Within HSE06 on r²SCAN geometries, an In atom (neighbours O at 2.11, 2.16, 2.19 and 2.29 Å; H at 1.77 Å; nearest metal Zn at 3.12 Å; 1.77 Å from the defect) at interstitial H (charge -1; as H on metal; nearest metals In at 1.8 Å, In at 2.9 Å, Zn at 3.3 Å, In at 3.4 Å and Zn at 3.5 Å) in underdense amorphous InGaZnO₄ of density 5.24 g/cm³ (remark: such values missed their lab check, which had only other elements; a learned potential made the glass; usually not the lowest form at this charge) is found to have a ¹¹⁵In quadrupolar coupling constant C_Q of -334 MHz and an asymmetry parameter η of the electric field gradient tensor of 0.76.